O on C's site with added H near the interface of nitrided SiO2 on the polar faces of 4H-SiC, 3.3 Å into the 4H-SiC from interface 1, the Si face, (0001), of 4H-SiC against nitrided SiO2 by TASK (remark: one site in one model; shallow levels aren't counted) -> stable charge state in the p-type limit (E_F at the top of the 4H-SiC valence band) 1 e, thermodynamically stable charge state with the Fermi level at the 4H-SiC CBM -1 e
Mo(110)-(2×1)-O (θ = 1/2, 3-fold hollow sites), C atom (in C2H6N; bonded to 3 H and N; one of 2 alike) of reacted ZrCp(NMe2)3 (split into C9H17N2Zr (on Mo and O) and C2H6N (on Mo)), coverage 0.89 per nm² by r2SCAN ΔSCF on r2SCAN+rVV10 geometries (remark: not checked against measurements; other products may be lower) -> C 1s XPS chemical shift vs. C bonded to 3 H and N in gas-phase CpZr[N(CH3)2]3 (adsorbate-free surface work function added) -0.43 eV
simulation model 2 of a non-crystalline SiO2 layer over non-crystalline InGaZnO4, O atom (bonded to 1 H at 0.97 Å, 1 Ga at 1.83 Å and 1 In at 2.23 Å; bonded to the added H; 2.0 Å into the amorphous InGaZnO4 from the interface) at an O vacancy with added H (charge +3; 2.4 Å into the amorphous InGaZnO4 from the interface) in a stack by HSE06 hybrid DFT (remark: one small model of the interface; includes a wider rearrangement of the stack; an unsure alignment; atoms move off their sites; the passivant doesn't stay bonded at the defect) -> ground-state IAO charge of O -0.76 e
β-Ga2O3, S–vacancy defect pair (S_{O}–V_{Ga}), on the Ga site with 4 O neighbours at a mean 1.84 Å and the O site with 4 Ga neighbours at a mean 2.01 Å, net spin 1 μB at charge +2 and 0 μB at charge +1, in a metastable form at charge +2 and +1 by HISS (remark: it has rearranged away from the named sites; one charge is never the lowest (negative U); the same atoms are lower as another defect; such values missed their lab check) -> emission bandwidth at 0 K for electron capture by a center of charge +2 0.59 eV
VSi2 (P6222), interstitial F, most stable site, F next to 1 Si and 2 V, F taken from HF with release of H2 by PBEsol on rescaled r2SCAN geometries (remark: not checked against measurements) -> solution energy E_sol excluding zero-point energy 4.28 eV, ΔE_sol (with r2SCAN ZPE correction) 4.25 eV
gas-phase ion-pair formation e⁻ + HfBr(NMe2)3 → HfBr(NMe2)2⁻ + NMe2⁺ (rearranged) + e⁻ by B2GP-PLYP-D3(BJ)//ωB97X-D3(BJ) (remark: not checked against measurements) -> thermodynamic energy threshold E_thr at 0 K 9.55 eV
monoclinic (P21/c) HfO2 with S on 1.56% of the anion sites, stress-free, Hf32O63S cell by r2SCAN+rVV10 -> angle between the a and c axes of the monoclinic cell (β) 99.0 deg, cell volume per cation 34.33 Å³
additional iridium atom in the amorphous ZnSnO3 matrix, charge -1, Fermi level at mid-gap, mean over cells' lowest sites by DD-PBE0 on r2SCAN geometries (remark: not checked against measurements; a learned potential made the glass; charge or spin leaves the guest in some cells; an electronic state is unsure) -> solution energy relative to an isolated Ir atom -2.27 eV
amorphous Al2O3 on amorphous SiO2, O atom (bonded to 3 Al at 1.76 to 1.92 Å; 2.5 Å from the defect's centre; 3.7 Å into the amorphous Al2O3 from the other interface) at interstitial H (charge -1; 5.4 Å into the amorphous Al2O3 from the interface) in a stack by HSE06 hybrid DFT (remark: one small model of the interface; includes a wider rearrangement of the stack; atoms move off their sites) -> ground-state IAO charge of O -0.89 e
O-covered (11.5 per nm²) rearranged C54-TiSi2(001), starting from the bare surface, 1.57 nm² cell by r2SCAN+rVV10 (remark: a rebuilt layer, which a real surface needn't reach; r2SCAN+rVV10's magnetism here may be an artefact) -> broken backbonds per supercell 47
amorphous 5:1:3 indium-gallium-zinc oxide, Ga atom (with a share of the trapped electrons; neighbours O at 1.95, 1.98, 2.05 and 2.15 Å; nearest metal Zn at 2.75 Å; 1.56 Å from the defect) at an O vacancy with one H 3.0 Å away (charge -1; as H on metal; the missing O was bonded to 1 Ga and 2 Zn; the metals nearest to the vacant site are Ga at 1.6 Å, Zn at 1.7 Å, Zn at 2.0 Å, Zn at 3.0 Å and Zn at 3.2 Å) by LAK ΔSCF on r2SCAN geometries (remark: not checked against measurements; a learned potential made the glass; it may ionize in a larger cell; metals trap two of the electrons, and in HSE06 such forms are almost never as stable as charge +1; without the cell's charged background, about 0.2 eV higher per unit of positive charge) -> Ga 2p chemical shift in binding energy, referenced to the average of all Ga sites in the defect-free film -0.15 eV
gaseous NbEtCl4, name: tetrachloro(ethyl)niobium by binary-encounter-Bethe (BEB) theory on G0W0 levels//ωB97X-D3(BJ) (remark: not checked against measurements) -> maximum total EI cross section 24.4 Å², energy of the electron-impact ionisation cross-section maximum 70 eV